{"compound": "TiSi2", "space_group": "Fddd", "system": "randomly distributed Ga_Si substitutional defects, 2.9 per 100 lattice sites, or 4% of the Si sites", "method": "r2SCAN on PBEsol geometries", "density of states at the Fermi level [states/(eV atom)]": 0.37}
{"compound": "Ta", "space_group": "Im-3m", "system": "randomly placed Ru atoms on Ta sites, 12.0 per 100 lattice sites", "method": "DFT-PBEsol", "density of states at the Fermi level [states/(eV atom)]": 0.94}